Computed values

With r2SCAN+rVV10, we obtain for a Si atom (in C3H9Si; bonded to 3 C, and to O of the surface) of the adsorbed product of the step O-H* + SiMe3(NMe2) → O-SiMe3* + HNMe2 on hydroxylated monoclinic HfO₂(001) surface (7.6 bridging OH/nm²) (adsorbed at an areal density of 0.95/nm²) (remark: the product may have lower forms) a shortest bond length Si-C of 1.86 Å, a longest bond length Si-C of 1.87 Å, a bond length Si-O (to the surface) of 1.66 Å and a height above the adsorbate-free surface's top heavy atom of 1.6 Å.
With r2SCAN+rVV10, we obtain for hexafluoroacetylacetone (enol) adsorbed on dried amorphous SiO2, with strained, exposed Si and 1.4 free OH per nm² (adsorbed as the whole molecule, 0.69 per square nanometre) (remark: this method missed its lab check; one small patch, and a learned potential made the glass; the surface is metastable, as it has a lower form; at best metastable, as a reacted form is lower in r2SCAN+rVV10) an adsorption energy (negative if bound) of -0.93 eV.
With r2SCAN-D4/SMD//B3LYP-D4, we obtain for the SiH₃–NHSiH₃ + H₃PO₄ reaction in water (Si–N cleavage, cluster model of H-rich nitride or polysilazane) (extra explicit waters: 3, etchant: 1 M, mechanism: associative, path: alternative to the lowest found) (remark: this method missed its lab check; rough, as a constrained structure stands in for a saddle; ωB97M-V's Si-N barriers are far below those from measured etch rates) a Gibbs energy barrier at 25 °C (largest rise from the reactants or any minimum reached first) of 66.2 kJ/mol.
With harmonic transition-state theory on optB88-vdW//rev-vdW-DF2, we obtain for the reaction MoO2(NH3)Br2* → MoO2Br2* + NH3* on Mo/N-terminated β-Mo2N(001) (remark: the same calculation in rev-vdW-DF2 missed its lab check on barriers; the program warned about an electronic state; a lower minimum than the products' lies just after the saddle) a log10 of the backward rate constant in s⁻¹ (300 °C, per site at unit coverages) of 4.9.
With B3LYP-D4/C-PCM with no outer waters, we obtain for [MnO₃(OH)]⁰(aq) (singlet tetrahedral complex) a bond length from Mn to oxo of 1.563 Å and a bond length from Mn to hydroxide of 1.738 Å.
Calculations on gaseous WMe (name: methyltungsten) with r2SCAN-D4//ωB97X-D3(BJ) (remark: not checked against measurements) yield a vertical ionization energy of 7.56 eV, an adiabatic ionization energy of 7.40 eV, a vertical electron affinity of 0.60 eV, an adiabatic electron affinity of 0.61 eV and an anion vertical detachment energy of 0.61 eV.
Calculations on diffusion of the Ni self-interstitial along the metastable form of the coincidence interface of NiAl(110) with N-terminated wurtzite AlN(000-1) (8:11 supercell match, relative rotation 12.4°, with the strain (3.7% and -2.7%) applied to AlN) with RPBE (remark: the same calculation in r2SCAN missed its lab check; an idealized interface; the defect's lowest form includes an antisite, and might come apart; the clean interface may be only metastable) yield a migration barrier (along [1-10]) of 0.73 eV.
With r2SCAN-D4//ωB97X-D3(BJ), we obtain for gaseous W(N2) (name: (dinitrogen)tungsten) (remark: not checked against measurements; a ground state's spin is unsure) an adiabatic electron affinity of 1.29 eV and an anion vertical detachment energy of 1.27 eV.
With r2SCAN+rVV10//rev-vdW-DF2, we obtain for Co(CO)₃ adsorbed on the Si-terminated CoSi₂(111) surface precovered with 16.1 Si atoms/nm² (A = 1.12 nm²) (remark: the same calculation in rev-vdW-DF2 missed its lab check on clean surfaces; an adsorbed state may be short-lived) a change in adsorption energy from the clean surface (positive if weaker) of 0.53 eV.
With transition-state theory on PBE0-D3(BJ), we obtain for the gas-phase reaction Ga(vinyl)3 → GaH(vinyl)2 + C2H2 (remark: not checked against measurements) a log10 of the high-pressure rate constant in s⁻¹ (200 °C) of -10.9, a log10 of the high-pressure rate constant in s⁻¹ (300 °C) of -6.5 and a log10 of the high-pressure rate constant in s⁻¹ (400 °C) of -3.4.
Calculations on gaseous NbI3⁺ (cation of: niobium triiodide) with ωB97M-V//ωB97X-D3(BJ) yield a ground-state spin multiplicity of 2.
With B2GP-PLYP-D3(BJ)//ωB97X-D3(BJ), we obtain for dissociative electron ionisation of an isolated HfCl₂(NH₃) molecule into HfCl₂⁺, neutral NH₃ and 2 outgoing electrons (remark: not checked against measurements) a thermochemical threshold energy at 0 K of 8.29 eV.
With rev-vdW-DF2, we obtain for a bilayer of α-In2Se3-type Ga2Se3 (fourfold side up) on α-In2Se3-type Ga2Se3 (fourfold side down) sliding from AbBcA BcAaB to AbBcA CaBbC stacking (stacking written from the bottom layer up, anion sites capitalized) (remark: not checked against measurements; sensitive to the choice of valence shells; a change to the β form may be easier than sliding) a sliding barrier (out of AbBcA BcAaB stacking) of 27.34 meV per unit cell, a sliding barrier per area (out of AbBcA BcAaB stacking) of 2.177 meV/Å² and a sliding barrier (out of AbBcA CaBbC stacking) of 10.66 meV per unit cell.
Calculations on an O atom (bonded to 2 In, 1 Ga and 1 Zn; 3.34 Å from the defect) at interstitial H (charge -1; as a hydroxyl; nearest metals In at 2.6 Å, Ga at 2.6 Å, Ga at 3.1 Å, In at 3.3 Å and Ga at 3.4 Å) in a-InGaZnO₄ (low density, 5.53 g/cc) with HSE06 on r2SCAN geometries (remark: such values missed their lab check; a learned potential made the glass; metals trap two of the electrons, and in HSE06 such forms are almost never as stable as charge +1; the sign means little, as η is near 1) yield a quadrupole coupling C_Q of ¹⁷O of 2.75 MHz.
With harmonic transition-state theory on rev-vdW-DF2, we obtain for the reaction SiHN(C(CH3)(NCH(CH3)2))(CH(CH3)2)* → iPr-amd* + SiH* on Co(0001) (iPr-amd: N,N'-diisopropylacetamidinate) (remark: this method missed its lab check on barriers) a log10 of the forward rate constant in s⁻¹ (200 °C) of 9.2, a log10 of the forward rate constant in s⁻¹ (300 °C) of 9.7, a log10 of the forward rate constant in s⁻¹ (400 °C) of 10.1 and a log10 of the backward rate constant in s⁻¹ (300 °C, per site at unit coverages) of 8.5.
With HSE, we obtain for hexagonal TiReSi (P-62m, no. 189) (r2SCAN lattice parameters and atomic positions) a ballistic conductance per area (across the (0001) plane) of 0.283 ×10¹⁵ S/m², a ballistic conductance per area (across the (10-10) plane) of 0.138 ×10¹⁵ S/m², a ballistic conductance per area (across the (11-20) plane) of 0.144 ×10¹⁵ S/m² and a ballistic conductance per area (across the (10-11) plane) of 0.265 ×10¹⁵ S/m².